First-principles data

[r²SCAN shifted to the HSE06 gap] La2OS2 (Cmc2_1, orthorhombic): direct absorption onset at α = 1 μm⁻¹ = 3.33 eV, calculated offset of the absorption onset above the band gap = 0.25 eV, direct absorption onset at α = 10 μm⁻¹ = 3.83 eV, α at 589 nm (direct transitions only) = 0.00 per μm, maximum theoretical PV efficiency for a 0.5-micrometer-thick absorber (direct absorption only) = 2.2 %
[r²SCAN+rVV10 shifted to the HSE06 gap] C12H24HgI2O6 (C2/m, monoclinic): direct absorption onset at α = 1 μm⁻¹ = 4.33 eV, calculated offset of the absorption onset above the band gap = 0.15 eV, direct absorption onset at α = 10 μm⁻¹ = 4.42 eV, α at 589 nm (direct transitions only) = 0.00 per μm, maximum theoretical PV efficiency for a 0.5-micrometer-thick absorber (direct absorption only) = 0.0 %
[r²SCAN+U shifted to the HSE06 gap] barium praseodymium nickel oxide BaPr2NiO5 (Immm, orthorhombic) (remark: 4f levels left out): direct absorption onset at α = 1 μm⁻¹ = 4.31 eV, calculated offset of the absorption onset above the band gap = 0.82 eV, direct absorption onset at α = 10 μm⁻¹ = 4.97 eV, α at 589 nm (direct transitions only) = 0.00 per μm, maximum theoretical PV efficiency for a 0.5-micrometer-thick absorber (direct absorption only) = 0.1 %
[r²SCAN shifted to the HSE06 gap] BaPbSi2O6 (Cmcm, orthorhombic): direct absorption onset at α = 1 μm⁻¹ = 5.84 eV, calculated offset of the absorption onset above the band gap = 0.70 eV, direct absorption onset at α = 10 μm⁻¹ = 5.92 eV, α at 589 nm (direct transitions only) = 0.00 per μm, maximum theoretical PV efficiency for a 0.5-micrometer-thick absorber (direct absorption only) = 0.0 %
[r²SCAN+U shifted to the HSE06 gap] barium calcium cobalt oxide Ba2CaCo2O6 (R-3m, rhombohedral): direct absorption onset at α = 1 μm⁻¹ = 3.63 eV, calculated offset of the absorption onset above the band gap = 0.09 eV, direct absorption onset at α = 10 μm⁻¹ = 4.04 eV, α at 589 nm (direct transitions only) = 0.00 per μm, maximum theoretical PV efficiency for a 0.5-micrometer-thick absorber (direct absorption only) = 0.7 %
[r²SCAN shifted to the HSE06 gap] strontium lutetium fluoride SrLu2F8 (C2/m, monoclinic): direct absorption onset at α = 1 μm⁻¹ = 9.73 eV, calculated offset of the absorption onset above the band gap = 0.35 eV, direct absorption onset at α = 10 μm⁻¹ = 10.40 eV, α at 589 nm (direct transitions only) = 0.00 per μm, maximum theoretical PV efficiency for a 0.5-micrometer-thick absorber (direct absorption only) = 0.0 %
[r²SCAN+rVV10 shifted to the HSE06 gap] Rb2NaAsCl6 (I4/m, tetragonal): direct absorption onset at α = 1 μm⁻¹ = 4.25 eV, calculated offset of the absorption onset above the band gap = 0.19 eV, direct absorption onset at α = 10 μm⁻¹ = 4.31 eV, α at 589 nm (direct transitions only) = 0.00 per μm, maximum theoretical PV efficiency for a 0.5-micrometer-thick absorber (direct absorption only) = 0.0 %
[r²SCAN shifted to the HSE06 gap] NaMg4(AsO4)3 (I-42d, tetragonal): direct absorption onset at α = 1 μm⁻¹ = 5.82 eV, calculated offset of the absorption onset above the band gap = 0.21 eV, direct absorption onset at α = 10 μm⁻¹ = 6.49 eV, α at 589 nm (direct transitions only) = 0.00 per μm, maximum theoretical PV efficiency for a 0.5-micrometer-thick absorber (direct absorption only) = 0.0 %
[r²SCAN+rVV10 shifted to the HSE06 gap] potassium bismuth scandium selenide K3BiSc2Se6 (C2/m, monoclinic): direct absorption onset at α = 1 μm⁻¹ = 3.22 eV, calculated offset of the absorption onset above the band gap = 0.34 eV, direct absorption onset at α = 10 μm⁻¹ = 3.26 eV, α at 589 nm (direct transitions only) = 0.00 per μm, maximum theoretical PV efficiency for a 0.5-micrometer-thick absorber (direct absorption only) = 2.4 %
[r²SCAN+rVV10 shifted to the HSE06 gap] CsNbOCl4 (C2, monoclinic): direct absorption onset at α = 1 μm⁻¹ = 3.85 eV, calculated offset of the absorption onset above the band gap = 0.13 eV, direct absorption onset at α = 10 μm⁻¹ = 3.90 eV, α at 589 nm (direct transitions only) = 0.00 per μm, maximum theoretical PV efficiency for a 0.5-micrometer-thick absorber (direct absorption only) = 0.2 %
[r²SCAN shifted to the HSE06 gap] Bi2S6O21 (P-1, triclinic): direct absorption onset at α = 1 μm⁻¹ = 6.01 eV, calculated offset of the absorption onset above the band gap = 0.06 eV, direct absorption onset at α = 10 μm⁻¹ = 6.35 eV, α at 589 nm (direct transitions only) = 0.00 per μm, maximum theoretical PV efficiency for a 0.5-micrometer-thick absorber (direct absorption only) = 0.0 %
[r²SCAN shifted to the HSE06 gap] sodium bifluoride (NaHF2) (I4/mcm, tetragonal): direct absorption onset at α = 1 μm⁻¹ = 9.51 eV, calculated offset of the absorption onset above the band gap = 0.05 eV, direct absorption onset at α = 10 μm⁻¹ = 10.23 eV, α at 589 nm (direct transitions only) = 0.00 per μm, maximum theoretical PV efficiency for a 0.5-micrometer-thick absorber (direct absorption only) = 0.0 %